Within r2SCAN ΔSCF on r2SCAN+rVV10 geometries, an In atom (in C2H6In; bonded to 2 C, and to 3 Cu of the surface) of the adsorbed product of the step InMe3 → InMe2* + Me* on bare Cu(111) slab (coverage 1.14 per nm²) (remark: not checked against measurements; the product may have lower forms) is found to have a work-function-corrected In 3d5/2 core-level shift relative to In bonded to 3 C in gaseous InMe3 (adsorbate-free surface Φ added) of -1.97 eV, an initial-state part of the In 3d5/2 shift (relative to In bonded to 3 C in gaseous InMe3, after adding the adsorbate-free surface's work function) of 0.94 eV and a final-state (screening) part of the In 3d5/2 shift (relative to In bonded to 3 C in gaseous InMe3, after adding the adsorbate-free surface's work function) of -2.91 eV.

A surface In atom (bonded to 5 O, and to N of the adsorbate; 1.1 Å below the adsorbate-free surface's top heavy atom; one of 2 alike) beside the adsorbed product of the step O-H* + Sn(NMe2)4 → O-Sn(NMe2)3* + HNMe2 on hydroxylated bixbyite In2O3(111), with 3.4 bridging OH per nm² (coverage 0.56 per nm²) was studied in r2SCAN ΔSCF on r2SCAN+rVV10 geometries (remark: its lab check passed, but had no case like this; the product may have lower forms), where its indium 3d5/2 core-electron binding energy shift (ΔCEBE) from the same level in the substrate equals -0.09 eV, its initial-state term of ΔEB(In 3d5/2) relative to the substrate line equals -0.08 eV and its final-state component of the In 3d5/2 CLS (referenced to the substrate line) equals -0.01 eV.